Simulation summary

crystal  symmetry  system  theory  result  experiment
Ca$_2$Yb$_2$Sb$_2$O  I4/mmm, #139  -  r2SCAN+rVV10  mass density 6.54 g/cm^3; energy above the lowest-energy combination of other phases -13 meV/atom; cohesive energy 4.35 eV atom⁻¹; electronic DOS g(E$_F$) 0.10 per eV per atom  -
Cr3F8  P-1  -  r2SCAN+U  mass density 3.40 g/cm^3  -
LiFe$_3$O$_6$  R3, #146  -  PBE+U  largest atom-resolved magnetic moment 3.76 μ_B; saturation magnetization 0.35 T; ferromagnetic stabilization energy relative to the lowest competing magnetic order -207 meV per magnetic atom  -
β-V2N  P-31m  -  PBE  formation energy -0.97 eV atom⁻¹  formation enthalpy = -264.5 kJ/mol (298 K)
Ag$_2$BaTiS$_4$  Fddd, #70  -  PBE  formation energy -1.09 eV atom⁻¹  -
AgTaCl$_7$  P$\bar{1}$, #2  -  r2SCAN+rVV10  mass density 3.78 g/cm^3; energy above the lowest-energy combination of other phases 32 meV/atom; cohesive energy 3.56 eV atom⁻¹  -
Mn$_2$SnSe$_3$S  Amm2, #38  -  a study of an altermagnet's splitting in HSE06 (with r2SCAN's k-mesh correction)  HSE06-calculated average altermagnetic (AM) splitting of opposite-spin bands 0.081 eV  -
Li$_2$La$_2$Si$_3$  Cmcm, #63  -  r2SCAN  net spin moment 0.00 Bohr magnetons per atom  -
KMo6S8  R-3  -  r2SCAN  mass density 4.90 g/cm^3; energy above the lowest-energy combination of other phases 29 meV/atom; cohesive energy 4.77 eV atom⁻¹; electronic DOS g(E$_F$) 0.52 per eV per atom  -
Ag$_5$CuPt$_2$O$_8$  C2/m, #12  -  r2SCANh  largest atom-resolved magnetic moment 0.63 μ_B; saturation magnetization 0.00 T  -
CaCu$_2$Ga  R$\bar{3}$m, #166  -  r2SCAN  mass density 5.21 g/cm^3; energy above the lowest-energy combination of other phases 12 meV/atom; cohesive energy 3.47 eV atom⁻¹; electronic DOS g(E$_F$) 0.38 per eV per atom  -
Cs$_2$Pd$_3$F$_{12}$  P$\bar{4}$m2, #115  -  r2SCAN  mass density 4.47 g/cm^3; cohesive energy 3.22 eV atom⁻¹; electronic DOS g(E$_F$) 0.361 per eV per atom  -
NiCoO$_2$  R$\bar{3}$m, #166  -  r2SCAN+U  net spin moment 0.25 Bohr magnetons per atom  -
Sr2CoSbO6  P-1  transition: Néel  PBE+U linear response  Weiss temperature from linear-response exchange parameters -261 K; magnon bandwidth from linear-response theory 28 meV; magnon velocity from linear response 16.3 km s⁻¹  -
rock-salt CaPo  -  -  HSEsol  calculated lowest direct bandgap 2.44 eV; mass density 6.09 g/cm^3; energy above the lowest-energy combination of other phases -447 meV/atom  density = 6.04 g/cm³ (halite type)
Mo$_2$NiB$_2$  P4/mbm, #127  -  r2SCAN  mass density 8.80 g/cm^3; energy above the lowest-energy combination of other phases 65 meV/atom; cohesive energy 6.10 eV atom⁻¹; electronic DOS g(E$_F$) 0.39 per eV per atom  Mo2NiB2 (Immm): density = 8.4 g/cm³
Mo5SiB2  I4/mcm  -  PBE  net spin moment 0.00 Bohr magnetons per atom  -
Li2CaGeO4  I-42m  -  HSEsol  calculated bandgap 6.26 eV  -
GdTe$_2$O$_5$Cl  I4/mmm, #139  -  r2SCAN+rVV10  mass density 6.86 g/cm^3; energy above the lowest-energy combination of other phases -7 meV/atom; cohesive energy 4.70 eV atom⁻¹  -
CsMo2Br6Cl  I41/amd  -  r2SCAN+U+rVV10  formation energy -1.16 eV atom⁻¹  -
In$_2$Se$_2$S  R3m, #160  -  r2SCAN+rVV10  V/N 26.3 A^3/atom  -
SrCo$_2$ThO$_6$  P1, #1  -  r2SCANh  calculated lowest direct bandgap 1.75 eV; mass density 7.85 g/cm^3  -
Ca$_2$MnMoO$_6$  P$\bar{1}$, #2  -  r2SCAN+U  formation energy -2.63 eV atom⁻¹  -
elpasolite Cs2NaScF6  Fm-3m  -  DD-r2SCANH with spin-orbit coupling  calculated bandgap 12.73 eV  -